Formula & Symmetry & Case & Theory & Result \\
\hline
Pt2CuAl5 & Pm & +1.5% biaxial strain in the (010) plane & PET-OMAD-S (machine-learned potential) & E_strain 3.936 meV per atom; mean biaxial stress (tension positive) 2.842 GPa \\
cubic BTO & - & +1% uniaxial strain along [110] & r2SCAN meta-GGA & E_strain 1.178 meV per atom; uniaxial stress (+ tensile, − compressive) 2.945 GPa \\